First-principles data

Crystal, Space group, Case, Method, Vacuum work function [eV]
TaWN, P4/nmm, "(100) surface, 4.6 Å film", PBEsol, 4.2